Simulation summary

When Mg3Sb2As4 in P-43m is calculated with PET-OMAD-S (machine-learned potential), the second-order elastic constant C11 is 56.42 GPa, the second-order elastic constant C12 is 45.78 GPa, the second-order elastic constant C44 is 0.20 GPa and the Γ-point frequency of the computational cell's topmost phonon branch is 259.5 cm⁻¹.
When Li2BSb in Fm-3m is calculated with PET-OMat-S (machine-learned potential), the second-order elastic constant C11 is 36.59 GPa, the second-order elastic constant C12 is 44.96 GPa, the second-order elastic constant C44 is 8.65 GPa and the Γ-point frequency of the computational cell's topmost phonon branch is 329.4 cm⁻¹.
When LaGdGe2Sn2 in I-4m2 ((1,1) superlattice) is calculated with MACE-MPA-0 (machine-learned potential), the second-order elastic constant C11 is 85.18 GPa, the second-order elastic constant C12 is 50.64 GPa, the second-order elastic constant C13 is 46.13 GPa, the second-order elastic constant C33 is 103.5 GPa, the second-order elastic constant C44 is -8.06 GPa and the Γ-point frequency of the computational cell's topmost phonon branch is 194.8 cm⁻¹.
We ran PET-OMAD-S (machine-learned potential) on Pb2CSn in P-4m2 and found that its second-order elastic constant C11 is 56.66 GPa, its second-order elastic constant C12 is 26.50 GPa, its second-order elastic constant C13 is 31.19 GPa, its second-order elastic constant C33 is 86.01 GPa, its second-order elastic constant C44 is -11.92 GPa and its Γ-point frequency of the computational cell's topmost phonon branch is 458.0 cm⁻¹.
When PtAgCu2 in P4/mmm is calculated with EAM (force field), the second-order elastic constant C11 is 189.4 GPa, the second-order elastic constant C12 is 22.07 GPa, the second-order elastic constant C13 is 110.1 GPa, the second-order elastic constant C33 is 195.9 GPa and the second-order elastic constant C44 is 63.89 GPa.
We ran PET-MAD-S 1.6 (machine-learned potential) on LaPd2GaSb in P4/nmm (1 + 1 superlattice) and found that its second-order elastic constant C11 is 127.8 GPa, its second-order elastic constant C12 is 50.71 GPa, its second-order elastic constant C13 is 76.50 GPa, its second-order elastic constant C33 is 118.0 GPa, its second-order elastic constant C44 is -3.85 GPa and its Γ-point frequency of the computational cell's topmost phonon branch is 198.7 cm⁻¹.
When TiGe in F-43m is calculated with PBE (remark: doubtful: the cell is unstable against strain in DFT), the second-order elastic constant C11 is 52.39 GPa, the second-order elastic constant C12 is 64.45 GPa and the second-order elastic constant C44 is -10.38 GPa.
When CaCdAsH in P4/mmm ((1,1) superlattice) is calculated with PBEsol (remark: doubtful: the cell is unstable against strain in DFT), the second-order elastic constant C11 is 85.26 GPa, the second-order elastic constant C12 is 55.30 GPa, the second-order elastic constant C13 is 26.66 GPa, the second-order elastic constant C33 is 111.7 GPa and the second-order elastic constant C44 is -39.01 GPa.
We ran PET-OMat-S (machine-learned potential) on EuIn2SiGe in P4mm ((1,1) superlattice) and found that its second-order elastic constant C11 is 65.07 GPa, its second-order elastic constant C12 is 22.53 GPa, its second-order elastic constant C13 is 20.91 GPa, its second-order elastic constant C33 is 51.75 GPa, its second-order elastic constant C44 is -6.02 GPa and its Γ-point frequency of the computational cell's topmost phonon branch is 213.5 cm⁻¹.
When AgCuAl in I4mm is calculated with EAM (force field), the second-order elastic constant C11 is 81.59 GPa, the second-order elastic constant C12 is 103.2 GPa, the second-order elastic constant C13 is 94.02 GPa, the second-order elastic constant C33 is 147.4 GPa and the second-order elastic constant C44 is 37.00 GPa.
When PbHgSe2 in P3m1 is calculated with SevenNet-l3i5 (machine-learned potential), the second-order elastic constant C11 is 41.92 GPa, the second-order elastic constant C12 is 24.34 GPa, the second-order elastic constant C13 is 27.57 GPa, the second-order elastic constant C33 is 50.13 GPa, the second-order elastic constant C44 is -0.01 GPa and the Γ-point frequency of the computational cell's topmost phonon branch is 146.2 cm⁻¹.